Simulation summary

PBE predicts that B8C6Mn (Imma, #74) has a maximum local spin moment of 3.700 μ_B.